Formula  Symmetry  System  Theory  Remark  Result
clean MgO(100)  -  one impact of a neutral 15 eV Ar atom, θ = 0°, impact point 0.1 Å from the topmost atom, O, trajectory 0.09 Å from top-level O and 0.10 Å from Mg lying 2.1 Å beneath the top, T = 0 K, depth measured downward from the host's top atom, negative above it  r2SCAN molecular dynamics  one trajectory, not a mean  projectile depth after 1.3 fs -3.54 angstrom; projectile depth after 8.9 fs -2.89 angstrom; projectile depth after 16.7 fs -2.24 angstrom; projectile depth after 25.2 fs -1.61 angstrom; projectile depth after 27.3 fs -1.48 angstrom; projectile depth after 52.2 fs -1.05 angstrom
O vacancy with added F near the interface of SiO$_2$ on the polar faces of GaN  -  amorphous SiO$_2$ on GaN(000$\bar{1}$) (N face), interface no. 2, 1.4 Å from the interface into the SiO$_2$  HSE06 hybrid DFT  one site in one model  M$_{tot}$ (spin) for charge state 0 1 Bohr magnetons; minimum bond length at the F atom (F–Si bond), charge state 0 1.611 angstrom; Q(F) from IAO analysis, charge state 0 -0.51 e; largest Hirshfeld-projected spin on any one atom, an Ga atom, charge state 0 0.59 Bohr magnetons
gas-phase abstraction Si(CH3)3(N(CH3)2) + O → Si(CH2)(CH3)2(N(CH3)2) + OH  -  -  ωB97M-V//ωB97X-D3(BJ)  -  κ$_{Eck}$ at 100 °C for the highest-lying TS 3.5; κ$_{Eck}$ at 200 °C for the highest-lying TS 2.3; κ$_{Eck}$ at 300 °C for the highest-lying TS 1.8; κ$_{Eck}$ at 400 °C for the highest-lying TS 1.6
beta-silicon carbide  -  nickel substitutional on silicon (Ni$_{Si}$), 3C polytype, charge 0, spin 1, about Cs symmetry, nucleus: C with 3 Si at 1.88 to 1.90 Å and 1 Ni at 1.96 Å, 1.96 Å from the atom with the most spin  r2SCAN on HSE06 geometries  in a test radical the isotropic part was over 25% off the all-electron value  A$_{iso}$(¹³C) -3.02 MHz; axial component b of the carbon-13 hyperfine tensor (A∥ = a + 2b) -3.63 MHz
a-InGaO (In:Ga = 1:1)  -  Ga atom (with a share of the trapped electrons; neighbours O at 1.84, 1.92 and 1.96 Å; nearest metal In at 2.62 Å; 1.5 Å from the defect) at an O vacancy holding one H (charge -1; as H on metal; the missing O was bonded to 2 In and 1 Ga; nearest metals Ga at 1.5 Å, In at 1.8 Å, In at 2.3 Å, Ga at 3.0 Å and Ga at 3.3 Å)  HSE06 ΔSCF on r2SCAN geometries  not checked against measurements; a learned potential made the glass; it may ionize in a larger cell; metals trap two of the electrons, and in HSE06 such forms are almost never as stable as charge +1; without the cell's charged background, about 0.2 eV higher per unit of positive charge  E$_B$(Ga 2p) − ⟨E$_B$(Ga 2p, defect-free film)⟩ -0.47 eV
alpha-Al2O3  R-3c  Ir on Al's site, charge +1, spin 1/2, about C3 symmetry, nucleus: Ir with 6 O at 1.97 to 1.99 Å, part of the defect and with the most spin  PBEsol on HSE06 geometries  transition-metal guests' couplings missed their lab check; much of the isotropic part may be the PAW potential's error; the PAW potential made test molecules' isotropic parts too large; the orbital term is left out, and may be large; the isotropic part lacks core polarization  isotropic hyperfine constant a$_{iso}$ of iridium-193 -45.5 MHz
a-GaZnO (Ga:Zn = 2:1)  -  O atom (bonded to 3 Ga; to 2 Ga and 1 Zn without the defect; 3.03 Å from the defect) at an O vacancy (charge +2; the missing O was bonded to 2 Ga and 1 Zn; nearest metals Ga at 1.9 Å, Ga at 2.2 Å, Zn at 2.5 Å, Ga at 3.4 Å and Ga at 3.5 Å)  LAK on r2SCAN geometries  such values missed their lab check; a learned potential made the glass  C_Q (e²qQ/h) of ¹⁷O 4.77 MHz
monoclinic ZrO2  P21/c  La on Zr's site next to a vacancy of O, charge +2, spin 1/2, on the O site with 3 Zr at a mean 2.09 Å, about C1 symmetry, nucleus: Zr with 6 O at 1.98 to 2.15 Å, 2.15 Å from the atom with the most spin  DD-PBE0 on HSE06 geometries  -  e²qQ/h (⁹¹Zr) 53.7 MHz; site spin magnetisation (Voronoi-cell integration) -0.023 electrons
gas-phase reaction W(CO)5(NCMe) → W(CO)4(NCMe) + CO  -  NCMe: acetonitrile  a collision-limit estimate on ωB97M(2)//PBE0-D3(BJ)  not checked against measurements  maximum possible log10 k∞ at 200 °C, k∞ in s⁻¹ -1.4; maximum possible log10 k∞ at 300 °C, k∞ in s⁻¹ 2.1; maximum possible log10 k∞ at 400 °C, k∞ in s⁻¹ 4.5
third transition state in the aqueous cleavage of the Si-Si bond of SiH-Si at a corner of a ten-atom cage cut from silicon and capped with H, as on a (111) face (a cluster model of silicon) by NH2O⁻  -  3 further explicit waters, etchant at 1 mol/L, associative path; at this point: H transfer  ωB97M-V/SMD//B3LYP-D4  -  central Si atomic charge (IAO) 0.67 e; charge of the departing Si atom in the intrinsic atomic orbital basis 0.03 e
ordinary C–C bond in the vicinity of the interface of SiO$_2$ with the polar surfaces of 4H-SiC (model 4)  -  1.1 Å into the 4H-SiC from interface 1, the Si face, (0001), of 4H-SiC against SiO2, total charge 0, reaction: C-C + HCl → C-Cl + H-C  HISS  one path at one site in one model; the climb out of an intermediate well exceeds this barrier; more than one step, with one saddle converged; not checked against measurements  backward barrier 0.25 eV
C  Fd-3m  Co on C's site, charge 0, spin 1/2, about C2v symmetry  HSE06 hybrid DFT  -  integrated spin density summed over all C sites 0.43 electrons; integrated spin density summed over all Co sites 0.57 electrons
amorphous In-Ga-Zn oxide (In:Ga:Zn = 1:4:1)  -  H atom (neighbours Ga at 1.53 Å (which has 3 O); nearest O at 2.55 and 2.58 Å) at an O vacancy holding one H (charge -1; as H on metal; the missing O was bonded to 3 Ga; nearest metals Ga at 1.6 Å, Ga at 1.7 Å, Ga at 2.1 Å, Ga at 3.4 Å and Ga at 3.5 Å)  r2SCAN meta-GGA  such values missed their lab check, which had only other elements; a learned potential made the glass; metals trap two of the electrons, and in HSE06 such forms are almost never as stable as charge +1  ²H quadrupole coupling constant C_Q 0.081 MHz; η (EFG) 0.05
iridium (Ir)  Fm$\bar{3}$m  ruthenium atoms randomly occupying iridium lattice sites, 25.0 defects per 100 lattice sites  r2SCAN on PBEsol geometries  -  electronic density of states at the Fermi energy, N(E$_F$) 0.85 states/(eV atom)
nickel monoaluminide (NiAl)  Pm$\bar{3}$m  vanadium impurity atoms dissolved, Δμ$_i$ ≤ 0 and vacancy E$_f$ ≥ 0 as the only bounds on the rich limits, no limits from other compounds  PBEsol on r2SCAN geometries  the same calculation in r2SCAN missed its lab check  equilibrium activation energy Q for diffusion via Al vacancies in the Ni-rich limit, measured from its lowest-energy site 3.13 eV; equilibrium activation energy Q for diffusion via Al vacancies in the Al-rich limit, measured from its lowest-energy site 4.57 eV
a-InGaO (In:Ga = 1:2)  -  O atom (bonded to 2 In and 1 Ga at 1.83 to 2.18 Å), quenched structure 7, no defects  r2SCAN with semicore states  such values missed their lab check; a learned potential made the glass  C_Q (e²qQ/h) of ¹⁷O 5.55 MHz